Computed values

## hexagonal Au<sub>2</sub>In (P6<sub>3</sub>/mmc, No. 194)
PBE results
volume: 19.7 Å³ per atom

## ε-FeSi (P213), +1.6% biaxial strain in the (001) plane, other dimensions held
PBEsol results
energy relative to the unstrained cell: 8.994 meV/atom
mean in-plane stress, positive in tension: 8.268 GPa